Computed values

hexagonal gallium nitride, (Al(Ga) + N(i)) complex, charge +1, spin 1, about Cs symmetry, nucleus: Ga with 4 N at 1.92 to 1.95 Å, 4.56 Å from the atom with the most spin, mean of 2 alike; hybrid DFT (HSE06) (remark: the isotropic part lacks core polarization); isotropic ⁶⁹Ga hyperfine coupling a 5.63 MHz; axial ⁶⁹Ga hyperfine coupling b (A∥ = a + 2b) 0.90 MHz
β-Ga2O3 (space group C2/m), C on O's site next to interstitial H, charge 0, spin 1/2, on the O site with 3 Ga at a mean 1.91 Å, about Cs symmetry, nucleus: Ga with 5 O at 1.94 to 2.08 Å and 1 C at 2.09 Å, 2.09 Å from the atom with the most spin, mean of 2 alike; hybrid DFT (HSE06) (remark: this charge is never the stable one; the isotropic part lacks core polarization); isotropic ⁶⁹Ga hyperfine coupling a 191 MHz; axial ⁶⁹Ga hyperfine coupling b (A∥ = a + 2b) 25.9 MHz
zinc-blende gallium arsenide, V(Ga), charge 0, spin 3/2, about C3v symmetry, nucleus: Ga with 4 As at 2.45 to 2.46 Å, 6.19 Å from the atom with the most spin, mean of 3 alike; PBEsol on HSE06 geometries (remark: not a gapped ground state in this method; rough, as it's sensitive to the k-mesh; the isotropic part lacks core polarization); isotropic ⁶⁹Ga hyperfine coupling a 6.70 MHz; axial ⁶⁹Ga hyperfine coupling b (A∥ = a + 2b) 1.05 MHz
IGZO (space group P2/m), (Si(Ga) + V(Ga)) complex, Ga and Zn ordered in rows, charge -1, spin 1/2, about C1 symmetry, nucleus: Ga with 5 O at 1.85 to 2.20 Å, 1.89 Å from the atom with the most spin; PBEsol on HSE06 geometries (remark: this charge is never the stable one; the isotropic part lacks core polarization); isotropic ⁶⁹Ga hyperfine coupling a -71.4 MHz; axial ⁶⁹Ga hyperfine coupling b (A∥ = a + 2b) -0.45 MHz